Si5C in P2/m, point defect As_Si (site 3 of 5), 1/20 substitution
functional: vdW-DF2
density of states N(E) averaged over approximately EF ± 0.4 eV: 0.105 states/eV per atom

PdCo4 in P-3m1
functional: MEAM (force field)
bulk modulus B0: 219 GPa

Zn2K2Rb2SiGe in Amm2
functional: vdW-DF2
heat of formation: -0.23 eV atom⁻¹

AuIr2Sc4 in R-3m, point defect Hf_Sc (11-fold site), 1/16 substitution
functional: r²SCAN-L
density of states N(E) averaged over approximately EF ± 0.4 eV: 0.560 states/eV per atom

(100)-oriented NiSrSiN surface in P4/nmm, 7.5 Å thick film
functional: r2SCAN
density of states N(E) averaged over approximately EF ± 0.2 eV: 0.237 states/eV per atom

(10-11)-oriented hexagonal TiB2 surface, 10.1 Å thick film
functional: HSE12s
theoretical energy gap: 0.00 eV
expt.: bulk TiB2 (P6/mmm): band gap = 0 eV (a metal, no gap)

CaSbF6 in R-3, (10-10) surface, 8.7 Å film
functional: SG4
remark: doubtful: the cells may differ in a second way, such as a distortion that only some of them made, so their differences needn't come from the stated change
density of states N(E) averaged over approximately EF ± 0.2 eV: 0.139 states/eV per atom

Ta5Ni8 in R-3m, (10-11) surface, 12.2 Å film
functional: r²SCAN+rVV10
electron work function: 4.66 eV